DFT results

- a shorted capacitor of wurtzite ZnO (0001) between N-ended TaN(111) electrodes, 8 cation planes thick, rock-salt TaN strained to fit the film, abrupt single-domain model: r²SCAN+rVV10 (remark: not checked against measurements; an electrode reconstructed) mid-film strain along the film normal, referenced to bulk with identical in-plane lattice constants -0.1 %
- w-AlN(0001) capacitor with SrO-terminated SrRuO3(001) electrodes under short-circuit boundary conditions, 8 cation planes thick, cubic perovskite SrRuO3 strained to fit the film, abrupt single-domain model: r²SCAN+rVV10 (remark: not checked against measurements; an electrode reconstructed) mid-film strain along the film normal, referenced to bulk with identical in-plane lattice constants -1.6 %